{"formula": "AgAlSiTe4", "sg": "I-4", "case": "electrons", "xc": "HSE06 + SOC", "thermoelectric power (TEP) at 900 K with doping of 1e+18 per cubic centimetre [uV/K]": -550, "thermoelectric power (TEP) at 900 K with doping of 1e+19 per cubic centimetre [uV/K]": -354, "thermoelectric power (TEP) at 900 K with doping of 1e+20 per cubic centimetre [uV/K]": -174, "thermoelectric power (TEP) at 900 K with doping of 1e+21 per cubic centimetre [uV/K]": -80}
{"formula": "Mo3Se6Te2W", "sg": "P3m1, no. 156", "case": "electron transport", "xc": "HSE06 + SOC", "thermoelectric power (TEP) at 900 K with doping of 1e+18 per cubic centimetre [uV/K]": -323, "thermoelectric power (TEP) at 900 K with doping of 1e+19 per cubic centimetre [uV/K]": -457, "thermoelectric power (TEP) at 900 K with doping of 1e+20 per cubic centimetre [uV/K]": -280, "thermoelectric power (TEP) at 900 K with doping of 1e+21 per cubic centimetre [uV/K]": -126}
{"formula": "perovskite mercury titanate", "sg": "R-3c, no. 167", "case": "hole-type charge carriers", "xc": "r2SCAN + SOC", "thermoelectric power (TEP) at 900 K with doping of 1e+18 per cubic centimetre [uV/K]": 798, "thermoelectric power (TEP) at 900 K with doping of 1e+19 per cubic centimetre [uV/K]": 600, "thermoelectric power (TEP) at 900 K with doping of 1e+20 per cubic centimetre [uV/K]": 402, "thermoelectric power (TEP) at 900 K with doping of 1e+21 per cubic centimetre [uV/K]": 213}
{"formula": "Mg3Cu2Zn2P4", "sg": "P-3m1", "case": "holes", "xc": "HSE06 + SOC", "thermoelectric power (TEP) at 900 K with doping of 1e+18 per cubic centimetre [uV/K]": -5, "thermoelectric power (TEP) at 900 K with doping of 1e+19 per cubic centimetre [uV/K]": 17, "thermoelectric power (TEP) at 900 K with doping of 1e+20 per cubic centimetre [uV/K]": 127}
{"formula": "ordered Mg0.75Zn0.25Te", "sg": "P-43m, no. 215", "case": "hole-type charge carriers", "xc": "HSE06 + SOC", "thermoelectric power (TEP) at 900 K with doping of 1e+18 per cubic centimetre [uV/K]": 676, "thermoelectric power (TEP) at 900 K with doping of 1e+19 per cubic centimetre [uV/K]": 478, "thermoelectric power (TEP) at 900 K with doping of 1e+20 per cubic centimetre [uV/K]": 284, "thermoelectric power (TEP) at 900 K with doping of 1e+21 per cubic centimetre [uV/K]": 120}
{"formula": "O5Pb2Te", "sg": "C2/c, no. 15", "case": "electron transport", "xc": "HSE06 + SOC", "thermoelectric power (TEP) at 900 K with doping of 1e+18 per cubic centimetre [uV/K]": -613, "thermoelectric power (TEP) at 900 K with doping of 1e+19 per cubic centimetre [uV/K]": -416, "thermoelectric power (TEP) at 900 K with doping of 1e+20 per cubic centimetre [uV/K]": -229, "thermoelectric power (TEP) at 900 K with doping of 1e+21 per cubic centimetre [uV/K]": -100}
{"formula": "SSb2Se2", "sg": "R-3m, no. 166", "case": "hole-type charge carriers", "xc": "HSE06 + SOC", "thermoelectric power (TEP) at 900 K with doping of 1e+18 per cubic centimetre [uV/K]": 35, "thermoelectric power (TEP) at 900 K with doping of 1e+19 per cubic centimetre [uV/K]": 246, "thermoelectric power (TEP) at 900 K with doping of 1e+20 per cubic centimetre [uV/K]": 221, "thermoelectric power (TEP) at 900 K with doping of 1e+21 per cubic centimetre [uV/K]": 104}
{"formula": "nevskite (bismuth monoselenide)", "case": "hole-type charge carriers", "xc": "r2SCAN + SOC", "remark": "The undoped crystal's own electrons and holes change the coefficient by 10 μV/K or more up to 10²⁰ per cm³ at 300 K, up to 10²⁰ at 600 K and up to 10²¹ at 900 K, and the second set's often at heavier doping and lower temperature too. Those values, of which some even have their sign reversed, hang on the overlap, and on giving electrons and holes the same relaxation time. r2SCAN can close a real gap. HSE06 gives these bands no gap", "thermoelectric power (TEP) at 900 K with doping of 1e+18 per cubic centimetre [uV/K]": -54, "thermoelectric power (TEP) at 900 K with doping of 1e+19 per cubic centimetre [uV/K]": -52, "thermoelectric power (TEP) at 900 K with doping of 1e+20 per cubic centimetre [uV/K]": -31, "thermoelectric power (TEP) at 900 K with doping of 1e+21 per cubic centimetre [uV/K]": 31}
{"formula": "zinc monosulfide (ZnS)", "sg": "P6_3mc, no. 186", "case": "hole-type charge carriers", "xc": "r2SCAN + SOC", "thermoelectric power (TEP) at 900 K with doping of 1e+18 per cubic centimetre [uV/K]": 732, "thermoelectric power (TEP) at 900 K with doping of 1e+19 per cubic centimetre [uV/K]": 534, "thermoelectric power (TEP) at 900 K with doping of 1e+20 per cubic centimetre [uV/K]": 338}
{"formula": "Al7BN8", "sg": "Cm, no. 8", "case": "electron transport", "xc": "r2SCAN + SOC", "thermoelectric power (TEP) at 900 K with doping of 1e+18 per cubic centimetre [uV/K]": -550, "thermoelectric power (TEP) at 900 K with doping of 1e+19 per cubic centimetre [uV/K]": -354, "thermoelectric power (TEP) at 900 K with doping of 1e+20 per cubic centimetre [uV/K]": -174, "thermoelectric power (TEP) at 900 K with doping of 1e+21 per cubic centimetre [uV/K]": -68}
{"formula": "Cu2HgIn2S5", "sg": "Cm, no. 8", "case": "hole-type charge carriers", "xc": "r2SCAN + SOC", "remark": "The undoped crystal's own electrons and holes change the coefficient by 10 μV/K or more up to 10¹⁹ per cm³ at 300 K, up to 10²⁰ at 600 K and up to 10²⁰ at 900 K, and the second set's often at heavier doping and lower temperature too. Those values, of which some even have their sign reversed, hang on the gap, and on giving electrons and holes the same relaxation time. r2SCAN usually makes a gap too narrow. HSE06 gives these bands a gap of 0.75 eV", "thermoelectric power (TEP) at 900 K with doping of 1e+18 per cubic centimetre [uV/K]": -60, "thermoelectric power (TEP) at 900 K with doping of 1e+19 per cubic centimetre [uV/K]": -42, "thermoelectric power (TEP) at 900 K with doping of 1e+20 per cubic centimetre [uV/K]": 117, "thermoelectric power (TEP) at 900 K with doping of 1e+21 per cubic centimetre [uV/K]": 125}
{"formula": "Zn2SnSiAs4", "sg": "I-4", "case": "holes", "xc": "HSE06 + SOC", "thermoelectric power (TEP) at 900 K with doping of 1e+18 per cubic centimetre [uV/K]": 642, "thermoelectric power (TEP) at 900 K with doping of 1e+19 per cubic centimetre [uV/K]": 445, "thermoelectric power (TEP) at 900 K with doping of 1e+20 per cubic centimetre [uV/K]": 258, "thermoelectric power (TEP) at 900 K with doping of 1e+21 per cubic centimetre [uV/K]": 112}